According to transition-state theory on rev-vdW-DF2//r2SCAN+rVV10 (no better than guessing on published processes), the initial uptake of (ethylcyclopentadienyl)(pyrrolyl)ruthenium with no inhibitor on unterminated Ru(0001) versus AlN(0001) bearing three NH2 and one NH3 per four top-layer Al atoms (one on each atom) (p_precursor = 10 Pa) (remark: this method missed its lab check on sticking probabilities; first steps on ideal surfaces, not a film's selectivity; this approach missed its lab check on selectivity; uptake on AlN may be too high; uptake on Ru(0001) may be too high) has a log10 of the uptake rate ratio of Ru(0001) to AlN at 150 °C of 22.5, a log10 of the uptake rate ratio of Ru(0001) to AlN at 250 °C of 19.0 and a log10 of the uptake rate ratio of Ru(0001) to AlN at 350 °C of 16.6.